Calculated properties

formula & case & method & remark & adsorption Gibbs free energy ΔG_ads(T, p) at T = 200 °C and p = 10 Pa, harmonic approximation [eV] & adsorption Gibbs free energy ΔG_ads(T, p) at T = 300 °C and p = 10 Pa, harmonic approximation [eV] & adsorption Gibbs free energy ΔG_ads(T, p) at T = 400 °C and p = 10 Pa, harmonic approximation [eV] \\
\hline
Al(C2H5)Cl2 adsorbed on the Al/Cu-terminated (101) surface of θ-CuAl2 & - & RPBE//rev-vdW-DF2 & the same calculation in rev-vdW-DF2 missed its lab check on binding energies & 0.79 & 1.05 & 1.31 \\
Al(dmap)(CH3)2 adsorbed on Al-terminated NiAl(100) & dmap: 1-dimethylamino-2-propoxide & r²SCAN+rVV10//rev-vdW-DF2 & the same calculation in rev-vdW-DF2 missed its lab check on binding energies; some starts fell apart, so it may be short-lived & -0.92 & -0.61 & -0.30 \\
Al(CH3CH(CH2)CH3)2Cl adsorbed on Al-terminated D0₂₃-ZrAl3(110) & - & r²SCAN+rVV10//rev-vdW-DF2 & the same calculation in rev-vdW-DF2 missed its lab check on binding energies; some starts fell apart, so it may be short-lived & -0.29 & 0.01 & 0.31 \\
H2 adsorbed on Ir(100) & - & r²SCAN+rVV10//rev-vdW-DF2 & the same calculation in rev-vdW-DF2 missed its lab check on binding energies; some starts fell apart, so it may be short-lived & 0.64 & 0.77 & 0.90 \\
Ru(C6H6)(chd) adsorbed on Al/Ru-terminated RuAl(110) & chd: 1,3-cyclohexadiene & optB88-vdW//rev-vdW-DF2 & the same calculation in rev-vdW-DF2 missed its lab check on binding energies & 0.24 & 0.51 & 0.78 \\
Al(N(CH3)2)2Cl adsorbed on Al/Cu-terminated η2-CuAl(001) (axes b < c < a) & - & rev-vdW-DF2 & this method missed its lab check on binding energies & -1.61 & -1.28 & -0.96 \\
Al(dmap)Cl2 adsorbed on Al-terminated Ni2Al3(10-11) & dmap: 1-dimethylamino-2-propoxide & RPBE//rev-vdW-DF2 & the same calculation in rev-vdW-DF2 missed its lab check on binding energies & 0.69 & 0.98 & 1.26 \\